Simulation summary

At the r2SCAN meta-GGA level, monoclinic TaNb$_2$C$_3$ (C2/m) shows a N(E) within ~0.4 eV of E$_F$ of 0.328 states/eV per atom. At the AM05 level, Sr4MoWO8 (Cmmm) shows a N(E) within ~0.4 eV of E$_F$ of 0.365 states/eV per atom and a highest spin moment of any atom of 0.003 μ_B. According to r2SCAN meta-GGA, a neutral Ag antisite on the Hf site (next to 9 Ag and 1 Pd) in tetragonal Hf$_2$PdAg$_3$ (P4mm) (supercell size: 24 atoms) has a N(E) within ~0.4 eV of E$_F$ of 0.388 states/eV per atom. According to SCAN+rVV10, Cu2Ge (P4/nmm) has a N(E) within ~0.4 eV of E$_F$ of 0.324 states/eV per atom.